Relaxed structures from a DFT study of F on O's site next to a vacancy of La in LaAlO3 (R-3c)

They can include metastable forms and reference structures, such as a clean host or a free molecule. Learned potentials proposed many of the starting structures, and made any amorphous part.

A periodic cell (Al32FLa31O95, charge -2), relaxed in DD-r2SCAN (22.6% exact exchange):
159
Lattice="0 0 -13.0462 0 -12.3347 4.3487 -10.6821 6.1673 4.3487" pbc="T T T"
Al 0 0 -13.04
O -1.416 -0.617 -11.948
Al -2.666 -1.539 -10.869
O -1.243 -2.237 -9.843
O -0.115 -4.663 -9.728
O -2.779 -0.05 -9.723
Al -2.669 -7.705 -8.692
O -2.554 -6.109 -7.685
O -5.246 -1.509 -7.663
O -7.916 3.136 -7.68
La -2.672 -10.775 -7.598
O -1.423 -8.548 -7.567
O -4.097 -8.322 -7.608
La -5.336 -6.172 -7.605
La -0.001 -6.184 -7.594
O -1.417 -3.676 -7.598
La -2.691 -1.533 -7.615
O -4.101 0.897 -7.622
O -4.1 -3.93 -7.55
O -1.447 0.629 -7.545
O -6.77 0.707 -7.538
O -9.439 5.335 -7.54
Al -5.34 -9.248 -6.518
Al -2.672 -4.634 -6.516
Al -5.334 0.003 -6.518
Al -0.066 -0.01 -6.479
Al -8.023 4.632 -6.513
O -1.311 -10.189 -5.523
O -3.933 -9.968 -5.505
O -0.081 -7.675 -5.486
O -6.583 -5.332 -5.506
O -1.251 -5.314 -5.49
O -9.252 -0.695 -5.496
O -3.907 -0.697 -5.502
La -0.041 -12.284 -5.447
O -5.464 -7.758 -5.359
La -2.586 -7.764 -5.371
O -3.914 -5.573 -5.447
O -8.103 -3.127 -5.381
La -5.342 -3.084 -5.434
O -2.798 -3.133 -5.365
O -1.239 -0.971 -5.426
O -6.577 -0.919 -5.418
La -8.012 1.535 -5.442
O -5.447 1.504 -5.377
O -9.258 3.682 -5.448
Al -5.332 -6.169 -4.351
Al -10.679 3.099 -4.352
Al -5.338 3.082 -4.35
Al -2.63 -10.771 -4.329
Al -8.01 -1.542 -4.339
Al -2.677 -1.537 -4.347
La -5.315 -9.254 -3.265
O -2.713 -9.219 -3.309
O -1.444 -6.751 -3.261
O -10.579 -4.583 -3.331
La -8.023 -4.611 -3.273
O -5.228 -4.567 -3.342
La -2.668 -4.631 -3.261
O -9.43 -2.178 -3.282
O -4.107 -2.138 -3.262
O -7.914 0.047 -3.323
La -5.346 0.008 -3.261
O -2.561 0.047 -3.33
O -6.759 2.455 -3.262
La -7.996 4.598 -3.261
O -10.535 4.72 -3.346
O -4.1 -6.987 -3.19
O -6.771 -6.765 -3.24
O -6.773 -2.385 -3.192
O -1.444 -2.382 -3.181
O -9.432 2.26 -3.207
O -4.097 2.251 -3.199
Al -2.628 -7.739 -2.19
Al -5.343 -3.076 -2.176
Al -0.005 -3.093 -2.172
Al -8.013 1.537 -2.172
Al -2.672 1.54 -2.184
Al -10.679 -3.084 -2.121
O -9.209 -3.828 -1.207
O -3.899 -3.769 -1.158
La -2.611 -10.732 -1.145
O -3.946 -8.608 -1.077
O -6.6 -8.41 -1.141
La -5.309 -6.194 -1.098
O -6.552 -4.038 -1.096
O -1.229 -4.023 -1.076
La -2.671 -1.542 -1.088
O -3.928 0.61 -1.104
O -9.267 0.655 -1.097
O -6.591 0.843 -1.146
La -10.676 3.042 -1.076
La -5.336 3.08 -1.08
O -0.092 -10.9 -0.967
O -1.325 -8.394 -1.037
O -8.161 -6.217 -0.97
O -2.785 -6.2 -1.033
La -8.095 -1.563 -1.029
O -5.455 -1.591 -1.021
O -0.103 -1.591 -1.017
O -8.111 3.052 -1.033
Al -0.002 -9.255 -0.053
Al -7.971 -4.574 -0.043
Al -2.663 -4.629 -0.007
Al -10.678 -0.052 0.016
Al -5.348 -0.006 -0.005
O -5.254 -7.662 1.033
O -7.834 -3.058 1.023
O -2.559 -3.04 1.028
O -10.594 1.598 1.017
O -5.24 1.59 1.016
La -0.008 -12.318 1.099
O -1.412 -9.883 1.108
La -2.657 -7.717 1.072
F -9.442 -5.232 1.087
O -4.121 -5.237 1.075
La -5.339 -3.063 1.092
La 0 -3.091 1.082
O -4.083 -0.838 1.141
O -9.354 -0.719 1.135
O -6.739 -0.626 1.099
La -8.023 1.517 1.091
O -9.45 4.022 1.065
O -6.833 -5.478 1.172
O -1.445 -5.469 1.162
O -6.771 3.798 1.158
Al -5.357 -6.163 2.178
Al -0.005 -6.167 2.169
Al -8.052 -1.567 2.155
O -9.23 -6.834 3.145
O -1.253 -11.507 3.207
O -3.917 -6.858 3.205
O -6.579 -2.245 3.201
La -10.678 -0.101 3.197
O -9.244 2.394 3.185
O -2.784 -9.295 3.322
La -0.002 -9.248 3.262
O -6.572 -7.102 3.275
O -1.247 -7.091 3.262
O -5.454 -4.668 3.32
La -8.036 -4.565 3.274
La -2.665 -4.636 3.262
O -3.916 -2.469 3.262
O -9.214 -2.418 3.349
O -8.095 -0.036 3.331
La -5.343 0.003 3.262
O -6.588 2.159 3.262
La -8.006 4.615 3.262
Al -8.012 -7.696 4.34
Al -5.346 -3.087 4.346
Al -8.016 1.542 4.344
O -7.914 -6.119 5.367
O -6.771 -3.708 5.425
O -10.581 -1.5 5.394
La -8.027 -1.533 5.424
O -9.44 0.928 5.434
O -9.437 -3.923 5.507
Al -8.013 -4.626 6.518
O -9.257 -5.553 7.611

A periodic cell (Al32FLa31O95, charge -2), relaxed in r2SCAN:
159
Lattice="0 0 -13.1111 0 -12.3986 4.3704 -10.7375 6.1993 4.3704" pbc="T T T"
Al 0 0 -13.105
O -1.429 -0.609 -12.007
Al -2.68 -1.548 -10.923
O -1.242 -2.238 -9.893
O -0.129 -4.688 -9.775
O -2.804 -0.051 -9.77
Al -2.683 -7.745 -8.735
O -2.554 -6.14 -7.724
O -5.262 -1.517 -7.702
La -2.705 -1.541 -7.652
O -4.129 0.912 -7.661
O -7.944 3.153 -7.719
La -2.685 -10.831 -7.635
O -1.438 -8.603 -7.603
O -4.125 -8.353 -7.646
La -5.364 -6.204 -7.643
La -0.001 -6.215 -7.631
O -4.128 -3.961 -7.587
O -1.431 -3.684 -7.635
O -1.461 0.626 -7.581
O -6.812 0.7 -7.574
O -9.494 5.352 -7.577
Al -5.368 -9.297 -6.551
Al -5.362 0.003 -6.55
Al -2.687 -4.659 -6.548
Al -0.066 -0.011 -6.511
Al -8.064 4.656 -6.546
La -0.04 -12.35 -5.475
O -1.311 -10.253 -5.549
O -3.946 -10.009 -5.535
O -0.092 -7.716 -5.512
O -3.927 -5.615 -5.474
O -6.611 -5.35 -5.534
O -1.251 -5.332 -5.517
La -5.37 -3.101 -5.461
O -1.239 -0.988 -5.453
O -9.293 -0.688 -5.525
O -3.92 -0.689 -5.531
La -8.053 1.543 -5.47
O -9.3 3.691 -5.475
O -5.505 -7.8 -5.384
La -2.6 -7.805 -5.398
O -2.827 -3.151 -5.39
O -8.157 -3.143 -5.407
O -6.604 -0.935 -5.444
O -5.488 1.511 -5.403
Al -2.643 -10.826 -4.351
Al -5.359 -6.2 -4.372
Al -8.052 -1.55 -4.361
Al -2.691 -1.544 -4.369
Al -10.735 3.115 -4.373
Al -5.366 3.098 -4.371
O -5.242 -4.589 -3.36
O -10.579 4.746 -3.364
La -5.341 -9.301 -3.281
O -2.717 -9.266 -3.327
O -6.812 -6.789 -3.255
O -1.455 -6.78 -3.278
La -2.682 -4.655 -3.278
O -10.622 -4.606 -3.348
La -8.065 -4.634 -3.289
O -9.486 -2.178 -3.299
O -4.136 -2.137 -3.278
O -7.943 0.048 -3.34
La -5.375 0.01 -3.278
O -2.561 0.048 -3.348
O -6.801 2.479 -3.278
La -8.04 4.625 -3.278
O -4.127 -7.032 -3.205
O -6.815 -2.408 -3.207
O -1.459 -2.405 -3.195
O -9.488 2.263 -3.221
O -4.125 2.253 -3.214
Al -2.641 -7.78 -2.201
Al -5.371 -3.092 -2.186
Al -0.005 -3.109 -2.183
Al -8.054 1.546 -2.184
Al -2.686 1.548 -2.194
Al -10.734 -3.101 -2.131
O -9.25 -3.837 -1.215
O -3.912 -3.778 -1.165
O -6.619 0.858 -1.152
La -2.625 -10.788 -1.15
O -3.96 -8.663 -1.081
O -6.628 -8.443 -1.148
La -5.335 -6.227 -1.104
O -6.579 -4.071 -1.102
O -1.228 -4.056 -1.08
La -2.684 -1.55 -1.094
O -9.309 0.647 -1.103
O -3.942 0.602 -1.11
La -10.731 3.056 -1.081
La -5.364 3.095 -1.085
O -0.106 -10.957 -0.97
O -1.326 -8.428 -1.043
O -8.217 -6.249 -0.975
O -2.81 -6.232 -1.038
La -8.136 -1.571 -1.035
O -5.498 -1.6 -1.024
O -0.116 -1.6 -1.021
O -8.166 3.068 -1.037
Al -0.002 -9.303 -0.053
Al -2.676 -4.653 -0.007
Al -8.012 -4.598 -0.044
Al -10.733 -0.053 0.016
Al -5.376 -0.005 -0.005
O -5.27 -7.701 1.037
O -7.866 -3.072 1.026
O -2.56 -3.056 1.032
O -10.638 1.607 1.021
O -5.255 1.599 1.019
La -0.009 -12.381 1.104
O -1.425 -9.923 1.114
La -2.671 -7.757 1.076
O -4.148 -5.253 1.079
F -9.5 -5.244 1.093
La -5.367 -3.078 1.097
La 0 -3.107 1.088
O -4.11 -0.852 1.147
O -9.408 -0.731 1.142
O -6.779 -0.618 1.106
La -8.066 1.524 1.096
O -9.507 4.054 1.07
O -6.875 -5.514 1.18
O -1.46 -5.508 1.169
O -6.813 3.806 1.165
Al -5.385 -6.195 2.189
Al -0.005 -6.199 2.18
Al -8.094 -1.575 2.166
O -1.253 -11.556 3.222
O -9.272 -6.858 3.16
O -3.93 -6.883 3.22
O -6.607 -2.247 3.215
La -10.732 -0.101 3.213
O -9.284 2.417 3.2
O -2.812 -9.344 3.34
La -0.002 -9.297 3.278
O -6.6 -7.149 3.291
O -1.247 -7.14 3.278
O -5.495 -4.693 3.337
La -2.678 -4.661 3.278
La -8.076 -4.591 3.29
O -3.93 -2.493 3.278
La -5.37 0.001 3.278
O -6.615 2.157 3.278
La -8.047 4.638 3.278
O -9.257 -2.442 3.365
O -8.151 -0.038 3.35
Al -8.054 -7.737 4.362
Al -5.374 -3.103 4.368
Al -8.057 1.55 4.366
O -7.942 -6.15 5.393
O -10.622 -1.507 5.418
O -9.493 -3.954 5.534
O -6.813 -3.717 5.451
La -8.07 -1.54 5.451
O -9.495 0.945 5.461
Al -8.054 -4.65 6.55
O -9.299 -5.593 7.649

A periodic cell (Al32FLa31O95, net moment 2 μB), relaxed in HSEsol:
159
Lattice="0 0 -12.9794 0 -12.2856 4.3265 -10.6397 6.1428 4.3265" pbc="T T T"
Al -0.009 -0.016 -12.964
O -1.427 -0.604 -11.892
O -1.194 -7.067 -9.72
O -0.21 -4.608 -9.733
O -3.884 -2.457 -9.738
O -1.193 -2.148 -9.749
O -2.83 -0.001 -9.714
Al -2.647 -7.675 -8.646
Al -0.008 -3.118 -8.627
Al -7.973 1.532 -8.597
O -6.65 0.603 -7.657
O -7.826 3.141 -7.654
O -1.427 -8.61 -7.576
O -4.066 -8.297 -7.559
O -2.47 -6.143 -7.568
O -4.076 -4.002 -7.577
O -6.737 -3.681 -7.57
O -1.431 -3.678 -7.568
O -5.115 -1.555 -7.576
La -7.964 -1.482 -7.572
La -2.646 -1.528 -7.572
O -1.409 0.634 -7.574
La -10.598 3.029 -7.57
La -5.371 3.075 -7.589
O -4.074 0.947 -7.51
O -9.415 5.223 -7.519
Al -5.324 -9.208 -6.486
Al -0.009 -9.198 -6.504
Al -2.661 -4.608 -6.491
Al -5.347 -0.054 -6.53
La -0.035 -12.223 -5.406
O -1.261 -10.108 -5.409
O -3.92 -9.839 -5.393
O -5.497 -7.674 -5.397
La -2.658 -7.675 -5.408
O -0.16 -7.67 -5.42
O -9.229 -5.518 -5.389
O -3.91 -5.522 -5.413
O -6.577 -5.209 -5.401
O -1.253 -5.22 -5.404
La -5.309 -3.086 -5.408
O -2.844 -3.058 -5.411
O -8.184 -3.028 -5.427
O -6.533 -0.946 -5.409
O -1.25 -0.916 -5.431
O -9.226 -0.628 -5.407
O -3.932 -0.573 -5.389
F -5.493 1.536 -5.407
O -9.226 3.698 -5.41
Al -2.674 -10.737 -4.308
Al -5.319 -6.137 -4.324
Al -0.003 -6.136 -4.331
Al -7.927 -1.519 -4.305
Al -2.671 -1.527 -4.325
O -6.733 -2.478 -3.251
O -9.415 -2.151 -3.295
O -4.074 2.126 -3.305
O -10.454 4.629 -3.298
O -2.472 -9.207 -3.242
O -4.079 -7.064 -3.248
O -1.415 -6.769 -3.247
O -6.733 -6.735 -3.238
O -10.485 -4.607 -3.245
La -7.994 -4.607 -3.244
O -5.133 -4.606 -3.245
La -2.651 -4.607 -3.244
O -1.415 -2.444 -3.241
O -4.078 -2.148 -3.24
O -7.827 -0.068 -3.163
La -10.598 0.043 -3.246
La -5.371 -0.003 -3.226
O -2.472 -0.006 -3.248
O -9.434 2.217 -3.166
O -6.65 2.47 -3.158
La -7.965 4.555 -3.243
Al -7.927 -7.695 -2.184
Al -2.671 -7.687 -2.163
Al -5.319 -3.077 -2.165
Al -0.002 -3.078 -2.158
Al -7.973 1.54 -2.219
Al -2.675 1.523 -2.18
O -0.16 -10.75 -1.08
La -2.62 -10.75 -1.081
O -3.932 -8.641 -1.101
O -6.533 -8.268 -1.08
O -1.25 -8.299 -1.058
O -8.184 -6.186 -1.061
O -2.844 -6.157 -1.076
La -5.309 -6.128 -1.08
O -6.577 -4.005 -1.089
O -1.253 -3.995 -1.085
O -9.229 -3.697 -1.1
O -3.91 -3.693 -1.077
La -7.99 -1.517 -1.071
O -5.497 -1.541 -1.09
La -2.658 -1.538 -1.081
O -0.16 -1.545 -1.067
O -9.236 0.641 -1.074
O -3.92 0.624 -1.097
O -6.578 0.897 -1.066
La -10.619 3.067 -1.07
O -8.129 3.07 -1.065
La -5.334 3.057 -1.072
Al -5.348 -9.159 0.041
Al -7.983 -4.619 0.007
Al -2.661 -4.606 0.002
Al -5.324 -0.006 -0.003
O -1.409 -9.847 1.086
O -5.115 -7.658 1.086
La -2.646 -7.685 1.083
O -6.737 -5.532 1.081
O -1.431 -5.535 1.08
O -9.4 -5.205 1.084
O -4.076 -5.211 1.089
La -10.637 -3.057 1.086
O -7.811 -3.076 1.087
La -5.323 -3.066 1.082
O -2.47 -3.07 1.078
O -9.39 -0.911 1.078
O -4.066 -0.916 1.071
O -6.724 -0.636 1.082
O -10.482 1.536 1.081
La -7.979 1.536 1.082
O -5.153 1.536 1.081
La -2.675 1.536 1.082
O -6.724 3.709 1.082
O -9.39 3.984 1.086
La -10.637 6.13 1.079
Al -0.008 -6.096 2.139
Al -10.626 -6.141 2.151
Al -5.316 -6.137 2.164
Al -7.972 -1.536 2.168
Al -2.647 -1.539 2.157
O -1.261 -11.392 3.247
La -0.036 -9.276 3.245
O -2.83 -9.214 3.227
O -6.556 -7.056 3.242
O -9.226 -6.775 3.236
O -3.884 -6.757 3.249
La -7.979 -4.607 3.245
O -5.49 -4.607 3.246
La -2.674 -4.607 3.245
O -6.555 -2.158 3.248
La -10.619 0.005 3.234
O -8.129 0.001 3.231
La -5.333 0.014 3.236
O -6.578 2.174 3.229
O -9.235 2.43 3.237
La -7.99 4.589 3.234
O -9.226 -2.44 3.254
Al -7.972 -7.678 4.323
Al -10.626 -3.073 4.34
Al -5.316 -3.076 4.326
O -9.434 0.855 5.33
O -7.811 -6.137 5.403
La -5.323 -6.148 5.408
O -9.401 -4.008 5.407
O -10.454 -1.556 5.461
Al -7.983 -4.595 6.484

A periodic cell (Al32FLa31O95, charge -1, net moment 1 μB), relaxed in HSEsol:
159
Lattice="0 0 -12.9794 0 -12.2856 4.3265 -10.6397 6.1428 4.3265" pbc="T T T"
Al 0 0.001 -12.974
O -1.394 -0.599 -11.854
Al -2.658 -1.536 -10.815
O -0.176 -4.62 -9.71
O -1.258 -2.17 -9.731
O -2.861 -0.031 -9.702
Al -2.621 1.499 -8.673
Al -2.656 -7.673 -8.648
La -2.646 -10.733 -7.579
O -1.398 -8.558 -7.576
La -5.317 -6.142 -7.57
O -2.485 -6.109 -7.609
O -4.062 -3.95 -7.561
O -5.144 -1.491 -7.613
La -2.669 -1.549 -7.57
O -1.423 0.594 -7.563
O -7.835 3.106 -7.613
La -5.388 3.069 -7.574
O -9.381 5.276 -7.552
O -4.057 -8.279 -7.533
O -6.722 -3.67 -7.549
O -1.392 -3.658 -7.533
O -6.717 0.674 -7.549
O -9.385 0.931 -7.55
O -4.044 0.983 -7.523
Al -5.317 -9.201 -6.475
Al -7.978 -4.602 -6.491
Al -2.66 -4.609 -6.484
Al -5.311 0.012 -6.478
Al -7.997 4.617 -6.475
Al -0.061 -0.006 -6.448
O -1.315 -10.168 -5.511
O -0.137 -7.63 -5.477
La -0.023 -12.245 -5.423
O -5.527 -7.694 -5.375
La -2.581 -7.677 -5.406
O -3.915 -5.556 -5.443
O -6.571 -5.251 -5.415
O -1.265 -5.255 -5.409
La -10.637 -3.067 -5.407
O -8.141 -3.094 -5.378
La -5.326 -3.073 -5.401
O -2.842 -3.1 -5.365
O -1.252 -0.973 -5.424
O -6.565 -0.932 -5.422
O -9.233 -0.645 -5.416
O -3.903 -0.642 -5.423
La -7.991 1.526 -5.403
O -5.504 1.507 -5.359
O -9.241 3.665 -5.446
O -3.91 -9.817 -5.349
Al -5.31 -6.152 -4.331
Al -7.974 -1.541 -4.318
Al -2.665 -1.534 -4.323
Al -10.636 3.09 -4.33
Al -5.313 3.063 -4.332
O -2.489 -9.198 -3.267
O -4.045 -7.092 -3.262
O -10.483 -4.578 -3.295
La -7.994 -4.594 -3.254
O -5.12 -4.602 -3.274
O -7.809 0.024 -3.272
O -2.492 0.028 -3.286
O -10.436 4.683 -3.298
O -6.716 -6.743 -3.193
O -1.426 -6.71 -3.211
La -2.643 -4.592 -3.245
O -6.718 -2.443 -3.244
O -1.421 -2.414 -3.214
O -9.374 -2.154 -3.236
O -4.074 -2.129 -3.223
La -10.628 -0.011 -3.234
La -5.327 0.002 -3.236
O -9.372 2.204 -3.248
O -4.053 2.198 -3.246
O -6.709 2.461 -3.205
La -7.962 4.576 -3.236
Al -5.317 -3.068 -2.161
Al -0.004 -3.078 -2.161
Al -7.977 1.534 -2.156
Al -2.66 1.535 -2.168
Al -2.626 -7.647 -2.137
Al -10.632 -3.073 -2.11
O -3.931 -8.626 -1.154
O -9.175 -3.779 -1.173
La -2.615 -10.732 -1.083
O -6.59 -8.341 -1.086
La -5.319 -6.159 -1.081
O -2.862 -6.155 -1.051
O -6.535 -4.031 -1.109
O -1.24 -4.025 -1.1
O -3.895 -3.694 -1.09
O -5.511 -1.557 -1.052
La -2.658 -1.532 -1.08
O -9.248 0.641 -1.12
O -3.93 0.607 -1.121
O -6.578 0.902 -1.066
La -10.632 3.033 -1.069
O -8.15 3.059 -1.053
La -5.318 3.067 -1.068
O -0.153 -10.844 -0.976
O -1.33 -8.32 -1.008
O -8.176 -6.178 -0.989
La -8.065 -1.558 -1.023
O -0.164 -1.57 -1.029
Al 0.001 -9.219 -0.053
Al -7.944 -4.556 -0.041
Al -2.654 -4.606 -0.002
Al -10.634 -0.049 0.017
Al -5.323 -0.006 0.001
O -5.15 -7.647 1.028
O -7.762 -3.062 1.044
O -10.492 1.582 1.029
O -1.39 -9.831 1.125
La -2.642 -7.685 1.092
O -6.786 -5.5 1.115
O -1.426 -5.499 1.099
F -9.392 -5.202 1.1
O -4.088 -5.199 1.101
La -5.313 -3.051 1.083
O -2.475 -3.049 1.053
O -4.047 -0.892 1.071
O -9.298 -0.744 1.089
O -6.69 -0.615 1.128
La -7.994 1.51 1.082
O -5.126 1.56 1.076
O -6.723 3.724 1.089
O -9.395 4.024 1.09
Al -8.021 -1.561 2.146
Al -5.334 -6.137 2.165
Al -0.008 -6.141 2.156
O -1.267 -11.416 3.241
O -6.555 -7.094 3.222
O -1.26 -7.069 3.221
O -9.201 -6.756 3.18
O -3.915 -6.788 3.239
La -2.657 -4.616 3.241
O -3.913 -2.476 3.215
O -6.565 -2.193 3.231
La -10.616 -0.088 3.186
La -5.351 -0.009 3.236
O -6.572 2.148 3.229
O -9.223 2.425 3.217
La -7.99 4.605 3.231
O -2.832 -9.238 3.28
O -5.498 -4.635 3.287
La -7.999 -4.54 3.262
O -9.184 -2.412 3.321
O -8.112 -0.018 3.294
Al -7.977 -7.667 4.314
Al -5.319 -3.07 4.323
Al -7.989 1.534 4.321
La -10.638 -6.123 5.416
O -7.807 -6.112 5.367
O -9.38 -3.952 5.429
O -10.489 -1.513 5.387
La -7.996 -1.527 5.4
La -10.637 3.064 5.403
O -9.237 -5.54 7.544

A periodic cell (Al32FLa31O95, charge -2), relaxed in HSEsol:
159
Lattice="0 0 -12.9794 0 -12.2856 4.3265 -10.6397 6.1428 4.3265" pbc="T T T"
Al 0 0 -12.974
O -1.421 -0.594 -11.886
Al -2.656 -1.534 -10.813
O -1.226 -2.21 -9.795
O -0.137 -4.645 -9.676
O -2.789 -0.052 -9.67
Al -2.658 -7.674 -8.647
La -2.662 -10.731 -7.56
O -4.092 -8.269 -7.569
La -0.001 -6.158 -7.555
La -5.315 -6.147 -7.566
O -2.521 -6.083 -7.648
O -1.423 -3.642 -7.558
O -5.205 -1.503 -7.625
La -2.682 -1.527 -7.574
O -4.097 0.91 -7.586
O -7.863 3.125 -7.643
O -1.429 -8.533 -7.528
O -4.096 -3.933 -7.509
O -1.452 0.613 -7.506
O -6.755 0.686 -7.496
O -9.414 5.295 -7.5
Al -5.32 -9.212 -6.485
Al -2.662 -4.616 -6.483
Al -5.313 0.003 -6.485
Al -7.991 4.614 -6.48
Al -0.062 -0.01 -6.448
O -1.298 -10.168 -5.499
O -3.906 -9.913 -5.48
O -0.099 -7.643 -5.461
O -6.544 -5.293 -5.48
O -1.235 -5.275 -5.461
O -9.203 -0.673 -5.469
O -3.877 -0.673 -5.476
La -0.042 -12.239 -5.423
O -3.885 -5.574 -5.419
O -8.092 -3.115 -5.352
La -5.322 -3.073 -5.406
O -1.222 -0.989 -5.399
O -6.538 -0.935 -5.389
La -7.979 1.528 -5.415
O -9.21 3.648 -5.421
O -5.464 -7.729 -5.329
La -2.576 -7.735 -5.344
O -2.811 -3.123 -5.335
O -5.447 1.497 -5.348
Al -2.622 -10.729 -4.309
Al -5.311 -6.144 -4.328
Al -7.978 -1.536 -4.317
Al -2.666 -1.53 -4.325
Al -10.637 3.087 -4.329
Al -5.317 3.07 -4.327
O -2.692 -9.182 -3.294
O -10.515 -4.563 -3.317
La -7.992 -4.591 -3.256
O -5.185 -4.546 -3.328
O -9.404 -2.151 -3.267
O -7.861 0.048 -3.308
O -2.528 0.048 -3.315
O -10.472 4.704 -3.333
La -5.291 -9.216 -3.248
O -4.095 -6.975 -3.17
O -6.755 -6.718 -3.223
O -1.446 -6.71 -3.245
La -2.658 -4.612 -3.245
O -6.759 -2.395 -3.174
O -1.451 -2.391 -3.161
O -4.103 -2.109 -3.245
La -5.327 0.011 -3.245
O -9.406 2.235 -3.189
O -4.092 2.225 -3.182
O -6.743 2.463 -3.245
La -7.966 4.582 -3.245
Al -2.62 -7.708 -2.178
Al -5.322 -3.064 -2.164
Al -0.005 -3.081 -2.161
Al -7.981 1.532 -2.162
Al -2.661 1.534 -2.172
Al -10.637 -3.073 -2.113
O -9.16 -3.797 -1.206
O -3.871 -3.734 -1.154
La -2.601 -10.69 -1.138
O -3.92 -8.591 -1.07
O -6.563 -8.358 -1.137
La -5.287 -6.172 -1.092
O -6.514 -4.044 -1.09
O -1.211 -4.03 -1.07
La -2.658 -1.536 -1.083
O -9.221 0.635 -1.093
O -3.902 0.587 -1.1
O -6.554 0.858 -1.141
La -10.632 3.028 -1.071
La -5.315 3.066 -1.074
O -0.113 -10.859 -0.956
O -1.313 -8.343 -1.028
O -8.152 -6.194 -0.963
O -2.795 -6.176 -1.028
La -8.062 -1.557 -1.025
O -5.46 -1.586 -1.013
O -0.125 -1.587 -1.009
O -8.101 3.039 -1.026
Al -0.001 -9.218 -0.05
Al -7.941 -4.559 -0.041
Al -2.652 -4.611 -0.007
Al -10.636 -0.05 0.015
Al -5.327 -0.005 -0.004
O -5.213 -7.63 1.026
O -7.785 -3.043 1.016
O -2.527 -3.027 1.02
O -10.533 1.594 1.008
O -5.198 1.585 1.007
La -0.009 -12.268 1.093
O -1.416 -9.825 1.104
La -2.647 -7.686 1.066
F -9.419 -5.187 1.082
O -4.115 -5.197 1.069
La 0 -3.078 1.077
La -5.318 -3.049 1.085
O -4.077 -0.852 1.136
O -9.323 -0.725 1.131
O -6.72 -0.605 1.096
La -7.993 1.509 1.085
O -9.425 4.026 1.06
O -6.818 -5.472 1.17
O -1.452 -5.466 1.159
O -6.756 3.764 1.153
Al -8.018 -1.559 2.146
Al -5.336 -6.138 2.167
Al -0.005 -6.143 2.158
O -9.18 -6.788 3.127
O -1.237 -11.443 3.189
La -0.001 -9.213 3.245
O -1.231 -7.083 3.245
O -3.89 -6.812 3.187
La -2.653 -4.62 3.245
O -3.889 -2.48 3.245
O -6.541 -2.219 3.181
La -10.634 -0.101 3.182
La -5.321 0.001 3.245
O -6.55 2.13 3.245
O -9.194 2.403 3.166
La -7.973 4.595 3.245
O -2.796 -9.26 3.307
O -6.535 -7.093 3.258
O -5.454 -4.651 3.306
La -8 -4.549 3.26
O -9.165 -2.425 3.336
O -8.083 -0.039 3.318
Al -7.981 -7.666 4.318
Al -5.324 -3.075 4.324
Al -7.983 1.536 4.323
O -7.859 -6.093 5.337
O -6.756 -3.674 5.396
O -10.517 -1.494 5.365
La -7.996 -1.525 5.397
O -9.413 0.944 5.406
O -9.411 -3.925 5.481
Al -7.981 -4.608 6.485
O -9.209 -5.551 7.572
